{"formula": "MoSiO5", "sg": "P2/c, no. 13", "xc": "r2SCAN+U+rVV10", "mass density [g cm⁻³]": 4.09, "E_hull (compound itself excluded from the hull) [meV/atom]": 64}
{"formula": "ordered In0.25Al0.75N", "sg": "Cm, no. 8", "xc": "DFT-r2SCAN", "mass density [g cm⁻³]": 4.51, "E_hull (compound itself excluded from the hull) [meV/atom]": 86, "cohesive energy E_c [eV per atom]": 5.21}
{"formula": "Bi7AlSi8O28", "sg": "P1, no. 1", "xc": "B3LYP", "mass density [g cm⁻³]": 5.95, "E_hull (compound itself excluded from the hull) [meV/atom]": 76}
{"formula": "Hg5Se4S", "sg": "R3m", "xc": "r2SCAN+rVV10", "mass density [g cm⁻³]": 7.93, "E_hull (compound itself excluded from the hull) [meV/atom]": 32, "cohesive energy E_c [eV per atom]": 1.98, "total density of states (TDOS) at E_F [per eV per atom]": 0.01}
{"formula": "Ba4Ge3Bi", "sg": "Amm2, no. 38", "xc": "r2SCAN+rVV10", "mass density [g cm⁻³]": 5.77, "E_hull (compound itself excluded from the hull) [meV/atom]": 95, "cohesive energy E_c [eV per atom]": 3.72, "total density of states (TDOS) at E_F [per eV per atom]": 0.43}
{"formula": "Ba2La14Al4O5Te2", "sg": "I4/mmm, no. 139", "xc": "r2SCAN+rVV10", "mass density [g cm⁻³]": 6.10, "E_hull (compound itself excluded from the hull) [meV/atom]": 45, "cohesive energy E_c [eV per atom]": 5.23, "total density of states (TDOS) at E_F [per eV per atom]": 0.69}
{"formula": "Ni23Ge6Se4", "sg": "C222", "xc": "r2SCAN+rVV10", "mass density [g cm⁻³]": 8.54, "E_hull (compound itself excluded from the hull) [meV/atom]": 45, "cohesive energy E_c [eV per atom]": 4.73, "total density of states (TDOS) at E_F [per eV per atom]": 0.63}
{"formula": "CsTi4W6In4", "sg": "P4/mmm, no. 123", "xc": "r2SCAN+rVV10", "mass density [g cm⁻³]": 9.48, "E_hull (compound itself excluded from the hull) [meV/atom]": 135, "cohesive energy E_c [eV per atom]": 5.47, "total density of states (TDOS) at E_F [per eV per atom]": 0.56}
{"formula": "Pb2Sc14N10S3", "sg": "P-6m2, no. 187", "xc": "DFT-r2SCAN", "mass density [g cm⁻³]": 5.19, "E_hull (compound itself excluded from the hull) [meV/atom]": 47, "cohesive energy E_c [eV per atom]": 6.03, "total density of states (TDOS) at E_F [per eV per atom]": 0.18}
{"formula": "MgPd2Ga", "sg": "I4/mmm, no. 139", "xc": "DFT-r2SCAN", "mass density [g cm⁻³]": 8.55, "E_hull (compound itself excluded from the hull) [meV/atom]": -5, "cohesive energy E_c [eV per atom]": 3.89, "total density of states (TDOS) at E_F [per eV per atom]": 0.36}
{"formula": "MgHf2WC4", "sg": "R3m", "xc": "DFT-r2SCAN", "mass density [g cm⁻³]": 10.77, "E_hull (compound itself excluded from the hull) [meV/atom]": 279, "cohesive energy E_c [eV per atom]": 6.92, "total density of states (TDOS) at E_F [per eV per atom]": 0.21}
{"formula": "Na3In2(PO4)3", "sg": "C2/c", "xc": "DFT-r2SCAN", "mass density [g cm⁻³]": 4.04, "E_hull (compound itself excluded from the hull) [meV/atom]": -20, "cohesive energy E_c [eV per atom]": 4.97, "measured": "density = 4.048 g/cm³ (monoclinic, X-ray density)"}
{"formula": "CuNi4O5", "sg": "C2/m, no. 12", "xc": "r2SCAN+U", "mass density [g cm⁻³]": 6.82, "E_hull (compound itself excluded from the hull) [meV/atom]": 39}
{"formula": "MgIn2Te4", "sg": "P-42c, no. 112", "xc": "r2SCAN+rVV10", "mass density [g cm⁻³]": 5.15, "E_hull (compound itself excluded from the hull) [meV/atom]": -8, "cohesive energy E_c [eV per atom]": 3.05, "measured": "MgIn2Te4 (β-Cu2HgI4 type, I-42m): density = 5.39 g/cm³"}
{"formula": "Li4MgN2", "sg": "R-3m, no. 166", "xc": "DFT-r2SCAN", "mass density [g cm⁻³]": 2.04, "cohesive energy E_c [eV per atom]": 3.09}
{"formula": "AuTlSb", "sg": "Pna21, no. 33", "xc": "r2SCAN+rVV10", "mass density [g cm⁻³]": 11.05, "E_hull (compound itself excluded from the hull) [meV/atom]": -23, "cohesive energy E_c [eV per atom]": 3.08, "total density of states (TDOS) at E_F [per eV per atom]": 0.18}
{"formula": "MnMoTeO6", "sg": "P21212, no. 18", "xc": "r2SCAN+U+rVV10", "mass density [g cm⁻³]": 5.19, "E_hull (compound itself excluded from the hull) [meV/atom]": 22}
{"formula": "La2Rh", "sg": "Pnma", "xc": "DFT-r2SCAN", "mass density [g cm⁻³]": 6.41, "E_hull (compound itself excluded from the hull) [meV/atom]": 22, "cohesive energy E_c [eV per atom]": 5.03, "total density of states (TDOS) at E_F [per eV per atom]": 0.79}
{"formula": "AcI3", "sg": "P63/m, no. 176", "xc": "DFT-r2SCAN", "mass density [g cm⁻³]": 5.83, "E_hull (compound itself excluded from the hull) [meV/atom]": -305, "cohesive energy E_c [eV per atom]": 3.68}
{"formula": "ScZr2C2O2", "sg": "R-3m, no. 166", "xc": "DFT-r2SCAN", "mass density [g cm⁻³]": 5.45, "E_hull (compound itself excluded from the hull) [meV/atom]": 441, "cohesive energy E_c [eV per atom]": 7.03, "total density of states (TDOS) at E_F [per eV per atom]": 0.36}
{"formula": "VRh4Cd4Zn", "sg": "Cmmm, no. 65", "xc": "DFT-r2SCAN", "mass density [g cm⁻³]": 10.10, "E_hull (compound itself excluded from the hull) [meV/atom]": 35, "cohesive energy E_c [eV per atom]": 3.52, "total density of states (TDOS) at E_F [per eV per atom]": 0.45}
{"formula": "Ti2O3", "sg": "Fddd", "xc": "r2SCAN+U", "mass density [g cm⁻³]": 4.32, "E_hull (compound itself excluded from the hull) [meV/atom]": 79, "measured": "Ti2O3 (trigonal, R-3c): density = 4.6 g/cm³"}
{"formula": "Bi9VO16", "sg": "P4/n, no. 85", "xc": "DFT-r2SCAN", "mass density [g cm⁻³]": 8.57, "E_hull (compound itself excluded from the hull) [meV/atom]": 7, "cohesive energy E_c [eV per atom]": 4.20}
{"formula": "Pa3Si", "sg": "Pm-3m, no. 221", "xc": "DFT-PBEsol", "mass density [g cm⁻³]": 14.18, "E_hull (compound itself excluded from the hull) [meV/atom]": -2, "total density of states (TDOS) at E_F [per eV per atom]": 2.22}